{"compound": "Cu2HgSiSe2S2", "space_group": "Fmm2", "method": "evGW0@r2SCAN", "computed band gap E_g [eV]": 0.95}
{"compound": "LiBaTlSb2", "space_group": "I-4m2", "method": "DFT-HSE06", "computed band gap E_g [eV]": 0.00}
{"compound": "Mg2CdO3", "space_group": "P-3m1", "method": "GLLB-SC", "computed band gap E_g [eV]": 4.09}
{"compound": "Y2SeSTe", "space_group": "Imm2", "method": "DFT-HSE06", "computed band gap E_g [eV]": 2.40}
{"compound": "Sn4GeSi3", "space_group": "R3m", "method": "DFT-HSE06", "remark": "doubtful", "computed band gap E_g [eV]": 0.29}
{"compound": "MoGeSi", "space_group": "F222", "method": "DFT-HSE06", "computed band gap E_g [eV]": 0.00}
{"compound": "nitrosyl fluoride", "space_group": "P212121", "system": "at 1.5 GPa", "method": "DD-r2SCANH", "remark": "doubtful: the cells may differ in a second way, such as a distortion that only some of them made, so their differences needn't come from the stated change", "computed band gap E_g [eV]": 6.13}
{"compound": "InGaAlN3", "space_group": "Cmc21", "method": "PBE0", "computed band gap E_g [eV]": 3.30}
{"compound": "SrIrAl4Si2", "space_group": "P4/mmm", "method": "HISS+SOC", "computed band gap E_g [eV]": 0.00}
{"compound": "Ga3Al3TeSe2S3", "space_group": "P31m", "system": "-2% biaxial strain in the (0001) plane", "method": "HSE06+D3(BJ)", "computed band gap E_g [eV]": 1.73}
{"compound": "LuCuSi", "space_group": "P63mc", "system": "+2% biaxial strain in the (0001) plane", "method": "DFT-r2SCAN", "computed band gap E_g [eV]": 0.00}
{"compound": "B5N2P2As", "space_group": "I-4m2", "system": "at 7.5 GPa", "method": "B3PW91", "computed band gap E_g [eV]": 1.52}
{"compound": "PbS2", "space_group": "Fd-3m", "method": "DFT-HSE06", "computed band gap E_g [eV]": 1.15}
{"compound": "SnZnSeTe", "space_group": "P63mc", "method": "DFT-HSE06", "computed band gap E_g [eV]": 1.01}
{"compound": "Ta3Mo5", "space_group": "Fmmm", "method": "DFT-PBEsol", "computed band gap E_g [eV]": 0.00}
{"compound": "NbSiAs", "space_group": "P4/nmm", "system": "biaxial ε_∥ = -2%, (110) plane", "method": "HSE03", "computed band gap E_g [eV]": 0.00, "expt.": "unstrained NbSiAs (PbFCl type, P4/nmm): band gap = 0 eV (a metal, no gap)"}